Crystal	Space group	Case	Method	Remark	Result
Pd$_{3}$Zn	Pm$\bar{3}$m	-	r²SCAN	-	calculated band gap E$_{g}$ 0.00 eV
BiSeTe	C2/m	-	r²SCAN+rVV10	-	mean atomic volume 32.9 Å³/atom
Be$_{2}$CuGaTe$_{4}$	I$\bar{4}$2m	missing copper atom	a hydrogen-like model (on r²SCAN's band mass)	a hydrogen-like estimate	acceptor level above the VBM 0.05 eV; deepest defect energy level (above the VBM or below the CBM, whichever is closer) 0.05 eV
Zn2GeSiAs4	I-42m	-	r²SCAN+rVV10	-	total magnetic moment per atom 0.00 μB/atom
(0001) Ba$_{3}$Sn$_{2}$Te$_{6}$ surface	R$\bar{3}$c	-	r²SCAN	-	ionisation energy 4.35 eV
La5Sn3Se	P63/mcm	-	LDA	-	G-modulus 33 GPa; Young's modulus (Y) 83 GPa
Ni3CoTe8	R-3	-	r²SCAN	-	total magnetic moment per atom 0.03 μB/atom
(001) AlClGa$_{2}$HP$_{3}$ surface	C2/m	-	band alignment in G0W0 (on r²SCAN's bands)	-	ionization energy (G0W0) 8.03 eV; G0W0 electron affinity of the most stable surface 5.36 eV